Computed values

crystal	symmetry	system	method	remark	DOS near E_F (about ±0.4 eV) [states/eV per atom]
NbTaZrN	P4/nmm	-	SG4	-	0.672
Hf2Zr7	P-62m	Ti substituting for Hf, 1 in 6	r²SCAN	-	1.042
Al3Cu3NbTa	P4mm	point defect Co_Cu (next to 2 Al, 6 Cu, 2 Nb and 2 Ta), 1 in 12	SG4	-	0.589
Cu2GeS3	Imm2	Si substituting for Ge, 1 in 5	LDA	-	0.128
WTa2TiN4	P3m1	point defect Sb_Ta (site 2 of 2), 25% Sb	HSE	-	0.183
ZnIr2Sn2	P-3m1	neutral C interstitial, 30-atom cell	r2SCAN+SOC	-	0.291
ZnRhCa	C2/m	-	GGA-PBEsol	doubtful: it relaxed to a cell whose proportions differ from the given one's by over 8%	0.569
Al3NiRhIrZr3	P3	-	r2SCAN+SOC	-	0.489